Calculated properties

Crystal, Case, Theory, Remark, O 1s BE shift (initial state only) vs. mean O BE of the defect-free film [eV], Defect-induced initial-state shift in the O 1s binding energy of the same atom [eV]
amorphous InGaZnO4 of low density (5.24 g/cm³), "O atom (bonded to 1 In and 3 Zn; 3.42 Å from the defect) at an O vacancy holding one H (charge +1; as H on metal; the missing O was bonded to 2 Ga and 1 Zn; nearest metals Ga at 1.7 Å, Zn at 1.8 Å, Ga at 2.8 Å, Zn at 3.4 Å and Ga at 3.7 Å)", DFT (r2SCAN), "not checked against measurements; a learned potential made the glass; the structure isn't a minimum in HSE06; includes a lasting rearrangement of the glass; without the cell's charged background, about 0.2 eV higher per unit of positive charge; with the core hole its sign may differ", 0.40, 0.07